First-principles data

Calculations on Rb2 Ta1 Te3 (space group P-1, triclinic) with r2SCAN+rVV10 yield a distance to the next valence band of 0.63 eV. With r2SCAN meta-GGA, we obtain for Cr1 Pt1 Ru1 W1 (space group Pmmm, orthorhombic) an electrons per atom (filled shells, Pt 5d) of 8.8 and a band centre from the Fermi level (filled shells, Pt 5d) of -4.58 eV.